First-principles data

Q: What does DFT (LDA) give for a neutral Te antisite on the Se site (next to 1 Pd, 2 Pt and 1 Te) in PtPdTe2Se2 (#7) (24-atom supercell)?
A: The calculated HOMO-LUMO gap is 0.000 eV.

Task: estimate the hybrid DFT (HSE06) result for Ge at the In position (site 4 of 4) in CdIn4P4S (#160) (1-in-16 replacement).
Answer: calculated HOMO-LUMO gap 0.000 eV

Q: What does CAM-B3LYP give for Ag at the Ge position in K2MnGeF6 (#148) (1-in-4 replacement) (remark: doubtful: the cell's symmetry or starting geometry may have kept it from a lower structure)?
A: The calculated HOMO-LUMO gap is 0.000 eV.

Task: estimate the hybrid DFT (HSE06) result for a neutral I antisite on the Hg site in KHgC2N2I (#63) (28-atom supercell).
Answer: calculated HOMO-LUMO gap 0.000 eV

Task: estimate the DD-r2SCANH result for the neutral As self-interstitial in Nowotny–Juza lithium zinc arsenide (48-atom supercell).
Answer: calculated HOMO-LUMO gap 0.567 eV, M_tot per cell 1 μ_B and max. atomic spin moment ms 0.192 μ_B

Task: estimate the DFT-PBEsol result for a neutral Mg antisite on the P site (site 1 of 3) in Mg5P8 (#12) (26-atom supercell).
Answer: calculated HOMO-LUMO gap 0.000 eV

Q: What does B3LYP give for Cl at the F position (site 3 of 4) in NaVF4 (#14) (1-in-32 replacement)?
A: The calculated HOMO-LUMO gap is 3.209 eV, the M_tot per cell is 16 μ_B and the max. atomic spin moment ms is 1.629 μ_B.

Task: estimate the hybrid DFT (HSE06) result for a neutral Ge vacancy (next to 4 Si) in Sn3Ge2Si3 (P3m1) (32-atom cell).
Answer: calculated HOMO-LUMO gap 0.000 eV

Q: What does DFT (r2SCAN) give for a neutral Sn-on-Ge antisite (next to 1 Si and 3 Sn) in Si2GeSn (P3m1) (36-atom cell)?
A: The calculated HOMO-LUMO gap is 0.000 eV.

Task: estimate the hybrid DFT (HSE06) result for the neutral Cr self-interstitial in AgCrTiS4 (#10) (28-atom supercell).
Answer: calculated HOMO-LUMO gap 0.599 eV, M_tot per cell 18 μ_B and max. atomic spin moment ms 3.705 μ_B

Task: estimate the DFT (r2SCAN) result for Se at the Sb position in ordered InAs0.75Sb0.25 (#1) (1-in-4 replacement).
Answer: calculated HOMO-LUMO gap 0.000 eV

Task: estimate the DFT-PBEsol result for a neutral interstitial O atom in Zr2SnPtSe8 (#156) (36-atom supercell).
Answer: calculated HOMO-LUMO gap 0.000 eV

Q: What does AM05 give for In at the Cd position (next to 2 S and 2 Se) in ordered CdS0.25Se0.5Te0.25 (#38) (x_In = 25%)?
A: The calculated HOMO-LUMO gap is 0.000 eV.

Q: What does DFT-PBEsol give for S substituting for Bi in hexagonal K3Bi (P63/mmc) (1 in 6)?
A: The calculated HOMO-LUMO gap is 0.000 eV.

Task: estimate the hybrid DFT (HSE06) result for a neutral P vacancy defect (next to 4 In) in ordered In0.75Ga0.25P0.75As0.25 (#38) (32-atom supercell).
Answer: calculated HOMO-LUMO gap 0.000 eV

Q: What does MN15 give for O at the Cl position (site 3 of 3) in TiN3Cl3 (#2) (x_O = 16.7%)?
A: The calculated HOMO-LUMO gap is 2.932 eV, the M_tot per cell is 1 μ_B and the max. atomic spin moment ms is 0.410 μ_B.

Task: estimate the PBE0 result for Sr2As (#139).
Answer: calculated HOMO-LUMO gap 0.425 eV

Q: What does hybrid DFT (HSE06) give for Sr2HgPBi (#2)?
A: The calculated HOMO-LUMO gap is 0.171 eV.

Q: What does DFT-PBEsol give for a neutral Ga vacancy (site 2 of 5) in InGa5As5Sb (Pm) (24-atom cell)?
A: The calculated HOMO-LUMO gap is 0.000 eV.

Task: estimate the HISS result for P substituting for C (next to 1 H) in ZnC4H2O4 (C2/c) (4.17% P).
Answer: calculated HOMO-LUMO gap 2.978 eV, M_tot per cell 1 μ_B and max. atomic spin moment ms 0.171 μ_B

Q: What does DFT-PBEsol give for Mn substituting for Cu in Cu2CdSnTe4 (I-42m) (6.25% Mn) (remark: doubtful: the moment doesn't fit the electron count, so bands are partly filled on this k-mesh)?
A: The calculated HOMO-LUMO gap is 0.000 eV.

Task: estimate the DFT (r2SCAN) result for a neutral Si vacancy (site 1 of 5) in GeSi11 (C222) (24-atom cell).
Answer: calculated HOMO-LUMO gap 0.000 eV

Task: estimate the DFT (r2SCAN) result for Sb at the Te position (site 1 of 2) in Ge6S3SeTe2 (#1) (1-in-4 replacement).
Answer: calculated HOMO-LUMO gap 0.000 eV

Task: estimate the HSE06+D3(BJ) result for P at the As position (3-fold site) in tetraarsenic triselenide (#166) (1-in-28 replacement) (remark: doubtful: the k-points may have missed a band edge, or a crossing of bands).
Answer: calculated HOMO-LUMO gap 0.191 eV